Calculated properties

r2SCAN meta-GGA predicts that Nb1 Ru2 Y2 (space group No. 71) has a mean atomic volume of 21.1 Å³ per atom.
r2SCAN+rVV10 gives As4 Sn3 (space group No. 12) an interband imaginary permittivity ε″ at 0.5 eV of 30, an interband imaginary permittivity ε″ at 0.75 eV of 23, an interband imaginary permittivity ε″ at 1 eV of 25, an interband imaginary permittivity ε″ at 1.25 eV of 24, an interband imaginary permittivity ε″ at 1.5 eV of 24 and an interband imaginary permittivity ε″ at 2 eV of 22.
r2SCAN+rVV10 gives Ba4 Cu1 Rh1 Zn2 (space group No. 187) a n(Ba 5p) per atom summed over filled states of 6.0, an occupied Ba 5p band center relative to the Fermi level of -14.27 eV, a n(Rh 4d) per atom summed over filled states of 9.0, an occupied Rh 4d band center relative to the Fermi level of -1.94 eV, a n(Cu 3d) per atom summed over filled states of 9.9 and an occupied Cu 3d band center relative to the Fermi level of -3.10 eV.
r2SCAN+rVV10 predicts that Cs4RbCl5 (space group Immm) has a computed minimum vertical gap between the valence and conduction bands of 5.42 eV.